First-principles data

When the (010) surface of Ba2Pd3 (Cmce) is calculated with r²SCAN, the work function φ is 2.28 eV.
When a Dy5AuTl4(105) slab (P4/mmm) is calculated with r²SCAN, the work function φ is 3.77 eV.
We ran r²SCAN on a Ti5VC5(101) slab (C2/m) and found that its work function φ is 4.00 eV.
When a Sc7Al3(101) slab (Immm) is calculated with PBEsol, the work function φ is 3.38 eV.
When a La3Sb2S(102) slab (Fddd) is calculated with r²SCAN+rVV10, the work function φ is 3.09 eV.
When a Zr2Ni6Cu(26-1) slab (C2/m) (spin polarization neglected) is calculated with r²SCAN, the work function φ is 4.03 eV.
When a Sc3PtSi3(101) slab (Pnma) is calculated with r²SCAN, the work function φ is 3.63 eV.
When the (114) surface of TaNb12Al3 (Pmmm) is calculated with r²SCAN, the work function φ is 3.90 eV.
We ran r²SCAN on a FeCo2B(210) slab (Pnma) and found that its work function φ is 4.36 eV.
When a MoPt2(015) slab (Immm) is calculated with r²SCAN+rVV10, the work function φ is 5.28 eV.
We ran r²SCAN on a filled β-Mn-type Mo3Pd2N(310) slab and found that its work function φ is 4.52 eV.
When a Mg6Au(130) slab (Cmcm) is calculated with r²SCAN, the work function φ is 3.80 eV.
We ran r²SCAN on a Ti4MoRe5(101) slab (P4/mmm) and found that its work function φ is 3.68 eV.
When the (102) surface of Ti2Pt (I4/mmm) is calculated with r²SCAN, the work function φ is 3.79 eV.
When the (113) surface of Fe7Ni5 (P4/mmm) is calculated with r²SCAN, the work function φ is 4.93 eV.
When a Hf2Zr2N3(001) slab (C2/m) is calculated with r²SCAN, the work function φ is 3.53 eV.
When a ScTi2N2(131) slab (C2/m) is calculated with r²SCAN, the work function φ is 2.94 eV.
We ran r²SCAN on a TiIr3Al2(0001) slab (P-3m1) and found that its work function φ is 4.78 eV.
When a Ca2LaGeN(101) slab (P4/mmm) is calculated with r²SCAN, the work function φ is 1.78 eV.
We ran r²SCAN+rVV10 on a SmSnBi(041) slab (Cmcm) and found that its work function φ is 4.44 eV.
We ran r²SCAN on a Mg6Ir(100) slab (Cmcm) and found that its work function φ is 3.40 eV.
We ran r²SCAN on a TaRu2(111) slab (Pnma) and found that its work function φ is 3.98 eV.
As measured, TiSi2 (Fddd) has a work function of 3.95 eV. We ran r²SCAN on a hexagonal C40 titanium disilicide(10-10) slab and found that its work function φ is 3.82 eV.
We ran r²SCAN+rVV10 on a Ho2Mg(041) slab (Cmcm) and found that its work function φ is 2.95 eV.
We ran r²SCAN+rVV10 on a Sb3Te(001) slab (Cmcm) and found that its work function φ is 4.20 eV.
When a ScNi4P3(001) slab (P4/mmm) (spin polarization neglected) is calculated with r²SCAN, the work function φ is 3.08 eV.
When a Ba2LaO3(001) slab (Immm) is calculated with r²SCAN, the work function φ is 2.67 eV.
We ran PBEsol on a ZrPdSb(013) slab (Pnma) and found that its work function φ is 4.02 eV.
We ran r²SCAN on the (31-2) surface of NdCuAg (C2/m) and found that its work function φ is 3.16 eV.
When a Li2SrAg2(112) slab (I4/mmm) is calculated with r²SCAN, the work function φ is 3.11 eV.
We ran r²SCAN on a Ti2NbBi(001) slab (P4/mmm) and found that its work function φ is 4.72 eV.
We ran r²SCAN on the (103) surface of SrHg2In2 (I4/mmm) and found that its work function φ is 3.80 eV.